DFT results

Formula; Space group; Functional; Result
monoclinic K2Hg2(SO3)Cl4; P21/m, #11; r2SCAN shifted to the HSE06 gap; "refractive index at 589 nm (along b) 1.81; refractive index at 589 nm (at 7° from a) 1.81; refractive index at 589 nm (nearly perpendicular to the ab plane) 2.05"
orthorhombic Cm(CN2)F; Cmcm, #63; r2SCAN shifted to the HSE06 gap; "refractive index at 589 nm (along a) 1.94; refractive index at 589 nm (along b) 2.42; refractive index at 589 nm (along c) 2.03"
triclinic GaPO3Se; P1, #1; r2SCAN shifted to the HSE06 gap; "refractive index at 589 nm (at 27° from b) 1.71; refractive index at 589 nm (at 4° from a) 1.83; refractive index at 589 nm (nearly perpendicular to the ab plane) 2.00"
rhombohedral Rb3K2AuSb2; R-3m, #166; r2SCAN+rVV10 shifted to the HSE06 gap; "refractive index at 589 nm (across c) 2.87; refractive index at 589 nm (along c) 4.37"
monoclinic Li3TaO4; P2/c, #13; r2SCAN shifted to the HSE06 gap; "refractive index at 589 nm (at 42° from c) 1.93; refractive index at 589 nm (at 29° from a) 1.94; refractive index at 589 nm (along b) 1.95"
triclinic Ba(AsF6)2; P-1, #2; r2SCAN+rVV10 shifted to the HSE06 gap; "refractive index at 589 nm (at 53° from b) 1.47; refractive index at 589 nm (at 35° from a) 1.48; refractive index at 589 nm (at 42° from c) 1.49"
triclinic C11H10N4; P-1, #2; r2SCAN+rVV10 shifted to the HSE06 gap; "refractive index at 589 nm (nearly perpendicular to the bc plane) 1.59; refractive index at 589 nm (at 42° from b) 1.92; refractive index at 589 nm (at 43° from c) 2.19"
CaZnO2; Pnma; r2SCAN shifted to the HSE06 gap; "refractive index at 589 nm (along a) 1.97; refractive index at 589 nm (along b) 1.96; refractive index at 589 nm (along c) 1.98"
trigonal YCrIrO6; P-31c, #163; r2SCAN+U shifted to the HSE06 gap; "refractive index at 589 nm (across c) 0.37; refractive index at 589 nm (along c) 1.12"
orthorhombic CuSnIrS4; Imma, #74; r2SCAN shifted to the HSE06 gap; "refractive index at 589 nm (along a) 3.59; refractive index at 589 nm (along b) 3.72; refractive index at 589 nm (along c) 3.60"
tetragonal GdPS4; I41/acd, #142; r2SCAN shifted to the HSE06 gap; "refractive index at 589 nm (across c) 2.43; refractive index at 589 nm (along c) 2.49"
hexagonal Y3CuGeS7; P63, #173; r2SCAN shifted to the HSE06 gap; "refractive index at 589 nm (across c) 2.77; refractive index at 589 nm (along c) 2.70"
Rb2(AsF6)Br; C2/m; r2SCAN shifted to the HSE06 gap; "refractive index at 589 nm (nearly perpendicular to the ab plane) 1.49; refractive index at 589 nm (along b) 1.50; refractive index at 589 nm (at 3° from a) 1.50"
orthorhombic RbHgICl2; Pmmn, #59; r2SCAN+rVV10 shifted to the HSE06 gap; "refractive index at 589 nm (along a) 1.83; refractive index at 589 nm (along b) 1.96; refractive index at 589 nm (along c) 2.22"
monoclinic KSbS2; C2/c, #15; r2SCAN+rVV10 shifted to the HSE06 gap; "refractive index at 589 nm (along b) 2.32; refractive index at 589 nm (at 20° from a) 2.57; refractive index at 589 nm (at 12° from c) 3.07"
monoclinic Rb2TiW3O12; C2, #5; r2SCAN shifted to the HSE06 gap; "refractive index at 589 nm (along b) 2.10; refractive index at 589 nm (at 52° from c) 2.16; refractive index at 589 nm (at 19° from a) 2.24"